When the gas-phase dissociation CrCp(CO)2(NO) → CrCp(CO)(NO) + CO is calculated with ωB97M-V//ωB97X-D3(BJ) (remark: not checked against measurements; far from the other functionals; the double hybrid and the other functionals disagree; spin-contaminated), the bond dissociation energy at 0 K is 1.13 eV.
We ran ωB97M-V//ωB97X-D3(BJ) on the gas-phase dissociation NbPhCl4 → NbPhCl3 + Cl (remark: not checked against measurements) and found that its bond dissociation energy at 0 K is 2.99 eV.
We ran CCSD(T)//ωB97X-D3(BJ) on the gas-phase dissociation SnHEt3 → SnHEt2 + C2H5 (remark: not checked against measurements) and found that its bond dissociation energy at 0 K is 2.80 eV.
We ran PBE0-D3(BJ)//ωB97X-D3(BJ) on the gas-phase dissociation AsMe2(NiPr2) → AsMe2 + NiPr2 (remark: not checked against measurements) and found that its bond dissociation energy at 0 K is 2.24 eV.